{"formula": "C6Mn21Mo2", "sg": "Fm-3m, cubic", "xc": "r2SCAN", "Vzz(Mo) [×10²¹ V/m²]": 0.60, "Mo-site field-gradient asymmetry parameter": 0.69, "unsigned quadrupole coupling constant (QCC) of Mo [MHz]": 0.319, "Mo NQR frequency ν_NQR (highest line) [MHz]": 0.089, "Vzz(C) [×10²¹ V/m²]": 0.59, "C-site field-gradient asymmetry parameter": 0.03}